α-aluminium oxide, N incorporated on the O sublattice neighboring Ge incorporated on the Al sublattice, ground-state configuration in each charge state | DD-r2SCAN (remark: not checked against measurements) | minimum principal component of the elastic dipole tensor for q = 0 (positive = expansive): 4.4 eV | intermediate principal elastic dipole component, charge 0 (sign convention: positive = expansive): 5.2 eV | largest principal value of the elastic dipole tensor in charge state 0 (positive for lattice expansion): 6.8 eV
amorphous indium zinc oxide with an atomic In:Zn ratio of 1:5, Zn atom (neighbours O at 1.90, 1.92, 1.95 and 2.33 Å; nearest metal Zn at 2.81 Å; 2.64 Å from the defect) at an O vacancy (charge +2; the missing O was bonded to 2 In and 2 Zn; nearest metals In at 2.4 Å, In at 2.5 Å, Zn at 2.6 Å, Zn at 2.6 Å and Zn at 3.4 Å) | LAK ΔSCF on r2SCAN geometries (remark: not checked against measurements; a learned potential made the glass; without the cell's charged background, about 0.2 eV higher per unit of positive charge) | ΔEB(Zn 2p) with respect to the pristine-film Zn average: 0.41 eV
an N vacancy with added H near the interface of Si3N4 on the polar faces of Al0.25Ga0.75N, 1.2 Å into the amorphous Si3N4 from interface 1, the metal face, (0001), of Al0.25Ga0.75N against Si3N4 | r2SCAN meta-GGA (remark: one site in one model; the passivant doesn't stay bonded at the defect; its depth differs with its charge; the same calculation in HSE06 missed its lab check) | thermodynamic charge-state transition energy (+2/0) from the valence band top of Al0.25Ga0.75N: 1.68 eV
adsorbate-free Ir(111), C atom (bonded to 3 H and Si; one of 2 alike) of intact adsorbed SiMe2Cl2, surface coverage 0.98 nm⁻² | PBEsol ΔSCF on r2SCAN+rVV10 geometries (remark: its lab check passed, but had no case like this; at best metastable, as a reacted form is lower) | C 1s BE (vs. EF, one-point calibration to experiment): 283.88 eV
bixbyite indium sesquioxide (space group Ia-3), Se incorporated on the O sublattice, net magnetization 1 μB (q = +3), 0 μB (q = +2), metastable geometry for q = +3 | HISS (remark: it has rearranged away from the named sites; one charge is never the lowest (negative U); such values missed their lab check) | emission bandwidth at 0 K for electron capture by a center of charge +3: 0.45 eV
the reaction SiCl2CH3* → SiClCH3* + Cl* on Co/Si-terminated CoSi2(110) | r2SCAN+rVV10//rev-vdW-DF2 (remark: not checked against measurements) | ΔE of reaction with adsorbates at infinite separation: -0.07 eV
cyclo[C(CH3)(NCH3)N(CH3)SiH] adsorbed on Ni(111) | rev-vdW-DF2 (remark: some starts fell apart, so it may be short-lived) | net atoms-in-molecules (AIM) charge of the adsorbate: 0.04 e | work function change upon adsorption at one adsorbate per 0.85 nm²: -1.46 eV | maximum harmonic vibrational wavenumber of the adsorbate: 3004 cm⁻¹
beta-trisilicon tetranitride (space group P63/m), Se incorporated on the N sublattice, charge -2, spin 1/2, on the N site with 3 Si at a mean 1.74 Å, about C1 symmetry, nucleus: Si with 4 N at 1.69 to 1.75 Å, 5.53 Å from the atom with the most spin | HSE06 hybrid DFT (remark: this charge is never the stable one; the isotropic part lacks core polarization) | weakest principal silicon-29 hyperfine coupling: -18.2 MHz | ²⁹Si A-tensor principal component of second-largest magnitude: -18.4 MHz | ²⁹Si principal hyperfine coupling constant of largest magnitude: -21.3 MHz
NbP (niobium monophosphide) (space group I41md), freestanding (100) thin film (t = 0.67 nm), slab of 4 atomic layers, ordered Cl adlayer (2.6 atoms/nm²) on the top surface, 300 K, transport along [010] | PBEsol + non-self-consistent spin-orbit coupling on rescaled r2SCAN geometries (remark: not checked against measurements) | ballistic conductance per unit width for a Fermi level shift of -0.2 eV: 3.72 G₀/nm | ballistic conductance per unit width for a Fermi level shift of -0.1 eV: 3.40 G₀/nm | ballistic conductance per unit width for a Fermi level shift of +0.1 eV: 3.71 G₀/nm | ballistic conductance per unit width for a Fermi level shift of +0.2 eV: 2.75 G₀/nm
one niobium atom incorporated on the silicon sublattice of Ti5Si3 at 5.1 Å below the Si/Ti-terminated (0001) face | rev-vdW-DF2 | vertical position of Nb above the clean surface's outermost atoms: -5.08 Å | off-site displacement of Nb: 0.20 Å | minimum Nb–Ti interatomic distance: 2.61 Å | minimum Nb–Si interatomic distance: 2.80 Å | net Bader charge of Nb: -0.95 e | max. host atom displacement: 0.20 Å
a-SiO2 carrying 2.1 trimethylsilyloxy groups and 2.1 OH per square nanometre, C atom (in C11H20O2; bonded to H and 2 C) of reacted 2,2,6,6-tetramethyl-3,5-heptanedione (enol) (turned into C12H23O2 (with CH3 from the slab, on Si)), surface coverage 0.69 nm⁻² | PBEsol ΔSCF on r2SCAN+rVV10 geometries (remark: its lab check passed, but had no case like this; one small patch, and a learned potential made the glass; the surface is metastable, as it has a lower form; other products may be lower) | C 1s binding energy (referenced to the vacuum level of the adsorbate-free surface, calibrated to one measured line): 288.48 eV
β-gallia (space group C2/m), O monovacancy neighboring Ti incorporated on the Ga sublattice, mean bond lengths 2.00 Å to the 6 O neighbours of the Ga site and 2.01 Å to the 4 Ga neighbours of the O site, net magnetization 0 μB at charge +3 and 1 μB at charge +2 | HISS (remark: one charge is never the lowest (negative U); the pair isn't bound at some charges; the host also self-traps holes; such values missed their lab check) | 0 K emission peak width (FWHM) for capture of a VBM hole by the +2 charge state: 0.60 eV
the reaction CCHCC* → CCCC* + H* on Al/Ru-terminated RuAl(110) | RPBE//rev-vdW-DF2 | activation barrier relative to the adsorbed reactant: 1.23 eV
OsAl (space group Pm-3m), Na diffusing by the vacancy mechanism, on the Os sublattice, in a pair with one Os vacancy | PBEsol on r2SCAN geometries (remark: not checked against measurements) | Eb(solute–vacancy), with Eb > 0 for attraction: 0.39 eV
adsorbed CH2CHCH on Rh(100) | optB88-vdW//rev-vdW-DF2 (remark: the same calculation in rev-vdW-DF2 missed its lab check) | formation energy relative to CH4(g) and H2(g): 1.97 eV
single Cl adatom on uncoated GaN(10-10) | r2SCAN+rVV10 (remark: not checked against measurements) | adsorption energy relative to the free atom (negative = bound): -2.937 eV
bilayer GaSe-structure Ga2SSe in AbbA CbbC stacking with S faces meeting at the interface (Se-Ga-Ga-S below, S-Ga-Ga-Se above), site letters run upward through the stack, cations lowercase and anions uppercase | optB86b-vdW (remark: not checked against measurements) | rigid-layer shear (C) mode frequency: 16.3 cm⁻¹ | ω_LBM (rigid layers): 26.5 cm⁻¹
phosphosilicate glass with one P to eight Si (modelled as Si32P4O74), reaction Si-O + H2S → Si-SH + H-O of one molecule with one Si-O bond, at one 1.62 Å bond picked as typical, with the attacked Si bonded to 4 O, and the leaving O to 2 Si at an angle of 148° to the bond | transition-state theory on r2SCAN+rVV10 (remark: not checked against measurements; the glass is a bond-switching model; no tunnelling or back reaction) | decadic logarithm of the kinetic prefactor in s⁻¹ with the zero-point vibrational term at 25 °C: 13.8 | log10 rate coefficient (s⁻¹, molecule already at the bond, 400 °C): 2.0 | log10 of the rate in s⁻¹, normalized per bond, at the equilibrium gas loading for 1 bar and 400 °C: -12.6 | decadic logarithm of the kinetic prefactor in s⁻¹ with the zero-point vibrational term at 400 °C: 13.1 | log10 rate coefficient (s⁻¹, molecule already at the bond, 900 °C): 6.5 | log10 of the rate in s⁻¹, normalized per bond, at the equilibrium gas loading for 1 bar and 900 °C: -5.2
HfZrO4 (hafnium zirconate) (space group Pc), Si incorporated on the Hf sublattice neighboring Si incorporated on the Hf sublattice, polar orthorhombic phase, alternating Hf and Zr (001) layers, charge state 0, C1 symmetry | RPBE at r2SCAN's lattice | ⟨d(Si–O)⟩ over 3 neighbours for the defect's Si with the shorter nearest O separation (96-site supercell, one k-point): 1.737 Å | mean silicon–oxygen neighbour distance (3 neighbours), defect's Si lying farther from its nearest O, 96-site cell, single-k-point sampling: 1.756 Å
amorphous Ga-Zn oxide (Ga:Zn = 5:1), Ga atom (bonded to 5 O; 2.92 Å from the defect) at interstitial H (charge -1; as a hydroxyl; nearest metals Ga at 2.3 Å, Ga at 2.5 Å, Ga at 2.6 Å, Zn at 2.7 Å and Ga at 2.9 Å) | r2SCAN meta-GGA (remark: not checked against measurements; a learned potential made the glass; metals trap two of the electrons; without the cell's charged background, about 0.2 eV higher per unit of positive charge; with the core hole its sign may differ) | Ga 1s binding energy shift in the initial-state approximation, relative to the Ga mean in the pristine film: 0.30 eV | Ga 1s BE shift (initial state only, same atom, defective minus pristine): 0.04 eV
gas-phase dissociation NbF5(py) → NbF5 + pyridine, py: pyridine | PBE0-D3(BJ)//ωB97X-D3(BJ) (remark: not checked against measurements) | 0 K bond dissociation energy: 1.25 eV
monoclinic zirconium oxide (space group P21/c), O monovacancy neighboring Si incorporated on the Zr sublattice, charge +1, spin 1/2, on the O site with 3 Zr at a mean 2.09 Å, about C1 symmetry, nucleus: Zr with 6 O at 2.03 to 2.29 Å, with the most spin | DD-PBE0 on HSE06 geometries (remark: hardly checked against measurements for such a metal; this charge is never the stable one; much of the isotropic part may be the PAW potential's error; the isotropic part is numerically unsure by about 3 MHz; the orbital term is left out, and may be large; the isotropic part lacks core polarization) | isotropic component of the ⁹¹Zr hyperfine tensor: -117 MHz
clean (001) face of HfO2 in the monoclinic phase, F atom (bonded to Si, and to Hf of the surface; F-Si 1.69 Å, F-surface Hf 2.34 Å; one of 2 alike) of intact adsorbed SiF4, surface coverage 0.95 nm⁻² | HSE06 ΔSCF on r2SCAN+rVV10 geometries (remark: its lab check passed, but had no case like this; the surface is metastable, as it has a lower form; at best metastable, as a reacted form is lower; a bond of the surface opens) | F 1s binding energy (referenced to the vacuum level of the adsorbate-free surface, calibrated to one measured line): 692.00 eV
SiBr3CH3* → SiBr2CH3* + Br* on the Si-terminated Mo5Si3(110) surface | optB88-vdW//rev-vdW-DF2 (remark: the same calculation in rev-vdW-DF2 missed its lab check; an adsorbed state has a lower form, perhaps behind a barrier; DFT didn't follow the whole path) | activation barrier relative to the adsorbed reactant: 0.41 eV